DFT results

Task: estimate the HSE06 result for the Ta_B defect in cubic boron arsenide.
Answer: distance from the Ta atom to its nearest neighbour, B (charge +2) 2.17 Å, displacement of the Ta atom from the lattice site (charge +2) 1.96 Å, distance from the Ta atom to its nearest neighbour, B (charge +1) 2.16 Å, displacement of the Ta atom from the lattice site (charge +1) 2.00 Å, distance from the Ta atom to its nearest neighbour, B (charge 0) 2.12 Å and displacement of the Ta atom from the lattice site (charge 0) 2.04 Å